At the detailed balance with unit sticking on r²SCAN+rVV10//rev-vdW-DF2 level, cyclo[C(CH2)CHCHCHCH] adsorbed on Hf/N-terminated HfN(100) (remark: the same calculation in rev-vdW-DF2 missed its lab check on binding energies) shows a log10 k_des (s⁻¹) at 200 °C of -23.7, a log10 k_des (s⁻¹) at 300 °C of -16.5 and a log10 k_des (s⁻¹) at 400 °C of -11.5. According to RPBE ΔSCF on r²SCAN+rVV10 geometries, a C atom (in C9H17N2Zr; bonded to 3 H and N; one of 4 alike) of reacted ZrCp(NMe2)3 (split into C9H17N2Zr (on Si and Ti) and C2H6N (on Ti)) on bare C54-TiSi2(001) (coverage 0.64 per nm²) (remark: its lab check passed, but had no case like this; the thin slab distorts; the surface is metastable, as it has a lower form; other products may be lower) has a C 1s core-level binding energy (CLBE, Fermi-level reference, aligned to one measured peak) of 285.48 eV. According to PBEsol + Landauer transport, the (10-15) TB in WC-structured WC (remark: the same calculation in r2SCAN missed its lab check on pure metals' clean boundaries; a lower structure may exist) has an areal resistance of 13.8 fΩ m², a mean electron reflection probability of 78.2 % and a Landauer G/A of 0.05664 ×10¹⁵ S/m². According to r²SCAN+rVV10, a W atom (bonded to O and 4 Cl, and to O of the surface) of intact adsorbed WOCl4 on hydroxylated α-Al2O3(0001), with 15.3 bridging OH per nm² (coverage 0.73 per nm²) (remark: a bond of the surface opens) has a bond length d(W-O) of 1.70 angstrom, a shortest W–Cl bond length of 2.29 angstrom, a length of the longest tungsten–chlorine bond of 2.46 angstrom, a d(W–O_surf) of 2.01 angstrom and a height along the surface normal, measured from the adsorbate-free slab's topmost heavy atom of 2.7 angstrom. At the r²SCAN level, N at a vacancy of Cu near Cu on Al's site in Cu2Al3 in P-3m1 (replacing one 2d Al atom) (remark: not checked against measurements) shows a formation energy relative to that of interstitial N next to a vacancy of Al, vacancy on the 2d Al site, in a hole beside the vacant site of -1.21 eV. According to r²SCAN, Ga on Zn's site next to Zn on Ga's site in InGaZnO4 in P2/m (with its cations ordered, net spin 1 μB at charge +1 and 0 μB at charge 0, in a metastable form at charge 0) (remark: one charge would lose its carrier to a band; from an extrapolated curve; such barriers missed their lab check, and real ones can be far lower) has an activation barrier for capture of an electron at charge +1, Marcus model of 1.46 eV, a classical barrier for hole capture at charge state 0 (configuration-coordinate diagram) of 0.13 eV and a Marcus activation energy for hole capture by the defect in charge state 0 of 0.14 eV. According to CCSD(T)//ωB97X-D3(BJ), the gas-phase dissociative ionization e⁻ + SiMe3(OiPr) → SiMe3 + OiPr⁺ (rearranged) + 2 e⁻ (remark: not checked against measurements) has a thermochemical onset at 0 K of 10.86 eV. According to harmonic transition-state theory on RPBE//rev-vdW-DF2, the dissociation of adsorbed MoOCl4 into adsorbed MoOCl3 and Cl on Si-precovered Mo(321) (5.4 Si atoms per nm²) (1.11 nm² cell) (remark: may be too fast, as any rise to the separated fragments isn't counted; further bonds break past the saddle) has a log₁₀ of the surface reaction probability per collision from the gas phase at 300 °C of 0.0. At the optB88-vdW//rev-vdW-DF2 level, the reaction [CH3][N]1[Si]2[N]([CH3])[C]12[CH3]* → cyclo[C(CH3)(NCH3)N(CH3)Si]* on Co(0001) (remark: not checked against measurements) shows a reaction energy for separately adsorbed reactants and products of 0.82 eV. At the r²SCAN+rVV10 level, polar Pca2₁ HfO2 with cation-site fractions of 3.12% Mg and 6.25% Ta (stress-free, one quasi-random Hf29Ta2MgO64 cell) shows an average clamped static dielectric constant of 21.4, a static relative permittivity ε_r along the long axis a at constant strain of 19.1, a low-frequency dielectric constant along [010], clamped cell of 23.4 and a static dielectric constant along the polar c axis at fixed strain of 21.8. At the PBEsol on HSE06 geometries level, W on Ti's site in rutile TiO2 in P42/mnm (charge 0, spin 1, about Cs symmetry, nucleus: O with 2 Ti at 1.95 to 2.00 Å and 1 W at 1.99 Å, 4.6 Å from the atom with the most spin, mean of 2 alike) shows an isotropic ¹⁷O HFCC of 1.24 MHz, an anisotropic ¹⁷O hyperfine coupling constant b (A∥ = a + 2b) of -2.29 MHz and a ∫(ρ↑ − ρ↓) dV over the atom's Voronoi cell of 0.035 electrons. According to rev-vdW-DF2, an antiparallel bilayer of CdI2-type ZnCl2 on PtS2 with AbC BaC stacking (sites lettered from the bottom, anions in capitals, strained to a common lattice) (remark: not checked against measurements) has an absolute VBM position (referenced to the vacuum above) of -6.404 eV and a conduction-band minimum (CBM) measured from the upper-surface vacuum level of -4.667 eV.